First-principles data

Task: estimate the DFT-r2SCAN result for the V<sub>Ba</sub><sup>×</sup> defect (15-fold site) in Ba<sub>3</sub>Ga<sub>2</sub> (P4/mbm, tetragonal) (40-atom cell).
Answer: average outward displacement of the defect's nearest neighbors -0.049 Å and maximum host-atom displacement 0.522 Å

Q: What does DFT-r2SCAN give for a neutral Ga vacancy (site 3 of 3) in Mg6Ga5Al (Immm) (36-atom cell)?
A: The average outward displacement of the defect's nearest neighbors is 0.002 Å and the maximum host-atom displacement is 0.379 Å.

Q: What does DFT-r2SCAN give for the Al<sub>Ag</sub><sup>×</sup> defect in Ag<sub>2</sub>Al<sub>7</sub>La<sub>3</sub> (R-3m, rhombohedral) (48-atom cell)?
A: The average outward displacement of the defect's nearest neighbors is 0.011 Å and the maximum host-atom displacement is 0.023 Å.

Task: estimate the DFT-r2SCAN result for the Hf<sub>Ti</sub><sup>×</sup> defect (site 1 of 2) in HfO<sub>8</sub>Ti<sub>3</sub> (Immm, orthorhombic) (36-atom cell).
Answer: average outward displacement of the defect's nearest neighbors 0.085 Å and maximum host-atom displacement 0.117 Å

Task: estimate the DFT-r2SCAN result for a neutral Al-on-Fe antisite in Fe2Al3 (I4/mmm) (25-atom cell).
Answer: average outward displacement of the defect's nearest neighbors 0.136 Å and maximum host-atom displacement 0.155 Å

Task: estimate the DFT-r2SCAN result for a neutral Al vacancy (site 1 of 4) in Mo3Cu4Al4 (Cm) (33-atom cell).
Answer: average outward displacement of the defect's nearest neighbors -0.018 Å and maximum host-atom displacement 0.237 Å

Task: estimate the rVV10 result for the V<sub>Se</sub><sup>×</sup> defect (site 2 of 2) in AgO<sub>5</sub>Se<sub>2</sub> (P-1, triclinic) (32-atom cell).
Answer: average outward displacement of the defect's nearest neighbors -0.167 Å and maximum host-atom displacement 1.287 Å

Task: estimate the DFT-r2SCAN result for the V<sub>As</sub><sup>×</sup> defect (site 2 of 2) in cadmium diarsenide (Pna2<sub>1</sub>, orthorhombic) (24-atom cell).
Answer: average outward displacement of the defect's nearest neighbors -0.066 Å and maximum host-atom displacement 0.467 Å